1. InGa₂Sb₂ [P3̄m1]: DFT (PBEsol) formation energy 0.02 eV per atom
2. BaGaAlS4 [P4/nbm]: DFT (r2SCAN) formation energy -1.58 eV per atom
3. Al₂NP [Pmc2₁]: SCAN (remark: doubtful: it includes the strain energy of another functional's geometry) formation energy -1.02 eV per atom
4. Cr₃Ta₄ [P6/mmm]: SevenNet-l3i5 (machine-learned potential) formation energy -0.07 eV per atom
5. Al₂OsTi [F4̄3m]: LAK formation energy -0.63 eV per atom
6. Sn₄Pt₂Pd [Cm]: DFT (PBEsol) formation energy -0.52 eV per atom
7. Fe3S4 [Fd-3m]: DFT-LDA (remark: doubtful: it includes the strain energy of another functional's geometry) formation energy -0.64 eV per atom
8. Ca₂SbN₃ [C2/c]: hybrid DFT (HSE06) formation energy -0.49 eV per atom
9. Pd5Ge [R32]: PET-OMat-S (machine-learned potential) formation energy -0.24 eV per atom
10. AlInNa₂Se₄ [I4̄]: rSCAN (remark: doubtful: it includes the strain energy of another functional's geometry) formation energy -1.11 eV per atom
11. Mg₃HgSTe₃ [Amm2]: r²SCAN+rVV10 formation energy -0.87 eV per atom
12. LaAuAl [P-62m]: DFT (r2SCAN) formation energy -0.80 eV per atom
13. PbRbSbCl₆ [P312]: revTPSS (remark: doubtful: it includes the strain energy of another functional's geometry) formation energy -1.25 eV per atom
14. AlCdMgCa₃ [I4/mmm]: DFT (r2SCAN) formation energy -0.22 eV per atom
15. AgKF₂ [R3̄m]: r²SCAN+D4 (remark: doubtful: it includes the strain energy of another functional's geometry) formation energy -1.99 eV per atom
16. Pt₂Si [Fm3̄m]: DFT-LDA formation energy -0.70 eV per atom [observed: Pt2Si (I4/mmm): formation enthalpy = -213.4 kJ/mol]
17. PtPdCa₂N₂ [Pmmm]: revTPSS formation energy -0.57 eV per atom
18. Al₂Na₂S₃Te [C2]: MACE-MPA-0 (machine-learned potential) formation energy -1.08 eV per atom
19. Ti₂ZrO [Cmmm]: DFT-LDA formation energy -1.69 eV per atom
20. GaIn₃Sb₂As₂ [P3m1]: DFT (PBEsol) formation energy -0.09 eV per atom
21. Y2C [P63/mmc]: AM05 (remark: doubtful: it includes the strain energy of another functional's geometry) formation energy -0.26 eV per atom
22. Ir₂MoTa [Cmmm]: r²SCAN+SOC (remark: doubtful: it includes the strain energy of another functional's geometry) formation energy -0.48 eV per atom
23. Ba3La [P4/mmm]: PET-MAD-S 1.6 (machine-learned potential) formation energy 0.13 eV per atom
24. In₅AsSb₄ [Imm2]: DFT (PBEsol) formation energy -0.09 eV per atom
25. AgAuMg₂ [Fm3̄m], initial space group: Fm-3m: hybrid DFT (HSE06) (remark: doubtful: it includes the strain energy of another functional's geometry) formation energy -0.43 eV per atom
26. C5Si3 [Cm]: DFT (r2SCAN) formation energy 0.07 eV per atom
27. GaHf₂C [P6₃/mmc]: SevenNet-0 (machine-learned potential) formation energy -0.79 eV per atom
28. GeSnSe2 [P4/mmm]: SevenNet-l3i5 (machine-learned potential) formation energy -0.30 eV per atom
29. V₂MoN [C2/m]: DFT (r2SCAN) formation energy -0.67 eV per atom
30. ZnBe₂As₂ [P3m1]: PET-OMat-S (machine-learned potential) formation energy 0.01 eV per atom
31. SnMgAsSb [R3m]: r²SCAN+D3(BJ) formation energy -0.30 eV per atom
32. Ru₃MoSi₂ [P4/mmm]: DFT (r2SCAN) formation energy -0.48 eV per atom